1. 4H-SiC in P63mc, hexagonal, Mg_{Si}–N_{C} center, 4H polytype, charge +1, spin 1, on the hexagonal site of C and the quasi-cubic site of Si, about Cs symmetry, nucleus: Si with 4 C at 1.85 to 1.88 Å, 1.85 Å from the atom with the most spin, mean of 2 alike, the higher in isotropic coupling's size of 2 such: r2SCAN on HSE06 geometries ∫(ρ↑ − ρ↓) dV over the atom's Voronoi cell -0.002 electrons
2. beta-Si3N4 in P63/m, interstitial Ir, charge -2, spin 1/2, about C3h symmetry, nucleus: Si with 4 N at 1.78 to 1.86 Å and 1 Ir at 2.45 Å, 2.45 Å from the atom with the most spin, mean of 3 alike: HSE (remark: this charge is never the stable one) ∫(ρ↑ − ρ↓) dV over the atom's Voronoi cell 0.042 electrons, Ns↑ − Ns↓ in the atom's PAW sphere 0.001 electrons, p contribution to the site's PAW-sphere spin magnetisation 0.010 electrons, d-orbital spin population in the atom's PAW sphere 0.008 electrons
3. o-HfO2 in Pca21, orthorhombic, Sr_{Hf}–v_{O} center, charge +1, spin 1/2, on the O site with 3 Hf at a mean 2.10 Å, about C1 symmetry, nucleus: Hf with 7 O at 2.07 to 2.23 Å, 2.07 Å from the atom with the most spin: HSE (remark: this charge is never the stable one; the electron may be partly the host's own) ∫(ρ↑ − ρ↓) dV over the atom's Voronoi cell -0.006 electrons, d-orbital spin population in the atom's PAW sphere -0.006 electrons
4. zinc-blende InP, v_{P}–H_{i} center, charge +1, spin 1/2, about Cs symmetry, nucleus: P with 4 In at 2.55 to 2.60 Å, 2.6 Å from the atom with the most spin: HSE (remark: this charge is never the stable one) ∫(ρ↑ − ρ↓) dV over the atom's Voronoi cell 0.047 electrons, Ns↑ − Ns↓ in the atom's PAW sphere 0.005 electrons, p contribution to the site's PAW-sphere spin magnetisation 0.019 electrons, d-orbital spin population in the atom's PAW sphere 0.001 electrons
5. monoclinic ZrO2 in P21/c, monoclinic, La_{Zr}–Sc_{Zr} center, charge -1, spin 1/2, about C1 symmetry, nucleus: Sc with 7 O at 2.03 to 2.66 Å, part of the defect, 2.04 Å from the atom with the most spin: DD-PBE0 on HSE06 geometries (remark: this charge is never the stable one) ∫(ρ↑ − ρ↓) dV over the atom's Voronoi cell -0.011 electrons
6. zinc-blende GaAs in F-43m, cubic, C_{As}–Ga_{As} center, charge 0, spin 1/2, about Cs symmetry, nucleus: Ga with 3 As at 2.41 to 2.48 Å and 1 Ga at 2.52 Å, 2.52 Å from the atom with the most spin, mean of 2 alike: DD-PBE0 on HSE06 geometries (remark: probably depends on the cell's size) ∫(ρ↑ − ρ↓) dV over the atom's Voronoi cell 0.116 electrons
7. hexagonal La2O3 in P-3m1, trigonal, Si_{La}–O_{i} center, charge 0, spin 1/2, about C1 symmetry, nucleus: La with 8 O at 2.40 to 2.80 Å, 2.79 Å from the atom with the most spin, mean of 2 alike: r2SCAN on HSE06 geometries (remark: this charge is never the stable one) ∫(ρ↑ − ρ↓) dV over the atom's Voronoi cell -0.007 electrons
8. HfSiO4 in I41/amd, Co on Hf's site, charge -2, spin 3/2, about Cs symmetry, nucleus: Si with 4 O at 1.60 to 1.63 Å, 3.49 Å from the atom with the most spin: PBEsol on HSE06 geometries ∫(ρ↑ − ρ↓) dV over the atom's Voronoi cell 0.004 electrons
9. β-Ga2O3, point defect Ta_{Ga}, charge +1, spin 1/2, on the Ga site with 6 O at a mean 2.00 Å, about Cs symmetry, nucleus: O with 2 Ga at 1.85 to 1.97 Å and 1 Ta at 2.01 Å, 2.01 Å from the atom with the most spin, mean of 2 alike: r2SCAN on HSE06 geometries (remark: sensitive to the k-mesh) ∫(ρ↑ − ρ↓) dV over the atom's Voronoi cell 0.047 electrons
10. ordered Hf0.5Zr0.5O2 in Pc, monoclinic, Sc_{Hf}–Y_{Hf} center, polar orthorhombic phase, Hf and Zr in alternate (001) planes, charge -1, spin 1/2, about C1 symmetry, nucleus: Y with 7 O at 2.16 to 2.43 Å, part of the defect, 2.43 Å from the atom with the most spin: PBEsol on HSE06 geometries (remark: this charge is never the stable one) ∫(ρ↑ − ρ↓) dV over the atom's Voronoi cell 0.004 electrons
11. cubic diamond (C), point defect Ag_{C}, charge +1, spin 1, about C3v symmetry, nucleus: Ag with 12 C at 1.89 to 2.59 Å, part of the defect, 1.89 Å from the atom with the most spin: DD-PBE0 on HSE06 geometries ∫(ρ↑ − ρ↓) dV over the atom's Voronoi cell 0.308 electrons
12. wurtzite AlN, Zr_{Al}–H_{i} center, charge -1, spin 1/2, about Cs symmetry, nucleus: Al with 4 N at 1.83 to 1.91 Å, 5.31 Å from the atom with the most spin: HSE ∫(ρ↑ − ρ↓) dV over the atom's Voronoi cell 0.005 electrons, Ns↑ − Ns↓ in the atom's PAW sphere 0.002 electrons, p contribution to the site's PAW-sphere spin magnetisation 0.002 electrons
13. rutile GeO2, N_{O}–Si_{Ge} center, charge 0, spin 1/2, about C2v symmetry, nucleus: Si with 5 O at 1.80 to 1.81 Å and 1 N at 1.89 Å, part of the defect, 1.89 Å from the atom with the most spin: r2SCAN on HSE06 geometries ∫(ρ↑ − ρ↓) dV over the atom's Voronoi cell -0.010 electrons
14. alpha-Al2O3, point defect Cr_{Al}, charge -1, spin 2, about C1 symmetry, nucleus: Cr with 6 O at 1.97 to 2.20 Å, part of the defect and with the most spin: HSE ∫(ρ↑ − ρ↓) dV over the atom's Voronoi cell 3.636 electrons, Ns↑ − Ns↓ in the atom's PAW sphere 0.024 electrons, p contribution to the site's PAW-sphere spin magnetisation 0.031 electrons, d-orbital spin population in the atom's PAW sphere 3.587 electrons
15. zinc-blende GaP, N_{P}–O_{P} center, charge 0, spin 1/2, about Cs symmetry, nucleus: Ga with 1 N at 2.05 Å and 2 P at 2.43 Å, with the most spin: PBEsol on HSE06 geometries ∫(ρ↑ − ρ↓) dV over the atom's Voronoi cell 0.349 electrons
16. sinoite (Si2N2O), point defect Co_{Si}, charge -2, spin 3/2, about C1 symmetry, nucleus: Si with 1 O at 1.56 Å and 3 N at 1.74 to 1.75 Å, 3.13 Å from the atom with the most spin: DD-PBE0 on HSE06 geometries ∫(ρ↑ − ρ↓) dV over the atom's Voronoi cell 0.007 electrons
17. wurtzite GaN in P63mc, hexagonal, Ca_{Ga}–Fe_{Ga} center, charge +1, spin 5/2, about Cs symmetry, nucleus: Fe with 4 N at 1.83 to 1.94 Å, part of the defect and with the most spin: r2SCAN on HSE06 geometries (remark: the ground state is unsure) ∫(ρ↑ − ρ↓) dV over the atom's Voronoi cell 3.403 electrons